With HSEsol, we obtain for B1 zirconium(IV) carbide (+1% strain applied along the [111] axis) (remark: without LO-TO splitting) a top zone-centre optical mode of 428 cm-1. Measurements on unstrained ZrC (Fm-3m) find a zone-centre TO phonon of 13 THz (zone-centre optical mode, TO and LO not distinguished).